We ran r2SCAN molecular dynamics on the recoil ejection of SiCl from the surface of dimerized Si0.5Ge0.5(100) (2×1) with one Cl adsorbed on every dimer atom (kick 25° from the outward normal at a random open azimuth to the group SiCl as a whole, which has 3 Si-Ge bonds to the surface and whose Si lies 2.03 Å below the highest atom, 1.22 nm² cell at 0 K, one trajectory after a recoil of 7.851 eV) and found that its magnetic moment within the SiCl's atomic spheres (at 135.42 fs) is 0.15 μB, its magnetic moment within the SiCl's atomic spheres (at 165.8 fs) is 0.18 μB, its magnetic moment within the SiCl's atomic spheres (at 200.35 fs) is 0.22 μB and its magnetic moment within the SiCl's atomic spheres (at 235.75 fs) is 0.27 μB.